Calculations on ordered Al$_{0.5}$In$_{0.5}$Se (Cm) with hybrid DFT (HSE06) yield a calculated E$_{g}$^dir of 1.740 eV.
Calculations on Bi2 O6 Sr1 Zr1 (R$\bar{3}$) (using the CaBi$_{2}$ZrO$_{6}$ cell parameters) with DFT-PBEsol yield a calculated E$_{g}$^dir of 2.351 eV.
With hybrid DFT (HSE06), we obtain for Pd1 Rb2 Se2 (Immm) (using the Cs$_{2}$PdSe$_{2}$ cell parameters) a calculated E$_{g}$^dir of 2.312 eV.
Calculations on ordered Mg$_{0.2}$Hg$_{0.8}$Se (I$\bar{4}$) with QSGW yield a calculated E$_{g}$^dir of 0.808 eV.